{"formula": "Al₃SiY₄(0 1 0) slab", "sg": "Imm2, orthorhombic", "case": "slab: large", "xc": "RPBE", "E_ads of CH₃ (RPBE) [eV]": -0.04}
{"formula": "CeGeNNi₂", "sg": "Cmcm, orthorhombic", "xc": "RPBE", "E_ads of CH₃ (RPBE) [eV]": 0.96}
{"formula": "Heusler AlFe₂Ti(1 1 0) slab", "xc": "RPBE", "E_ads of CH₃ (RPBE) [eV]": 0.27}
{"formula": "BMo(0 0 1) slab", "sg": "I4₁/amd, tetragonal", "case": "slab: large", "xc": "RPBE", "E_ads of CH₃ (RPBE) [eV]": 0.61}
{"formula": "In₇Ir₂Zr", "sg": "I4/mmm, tetragonal", "xc": "RPBE", "E_ads of CH₃ (RPBE) [eV]": 0.36}
{"formula": "KNb₂O₆Ta₂(0 0 1) slab", "sg": "P4/mmm, tetragonal", "xc": "RPBE", "E_ads of CH₃ (RPBE) [eV]": 0.43}